DFT results

When cubic ZrVMnOs(110) surface (F$\bar{4}$3m) (8.8 Å thick layer) is calculated with GGA-PBE (remark: doubtful), the vacuum work function is 4.25 eV.

We ran r²SCAN on monoclinic Ti$_{3}$CN$_{2}$(100) surface (C2/m) (9.0 Å thick layer) and found that its vacuum work function is 3.57 eV.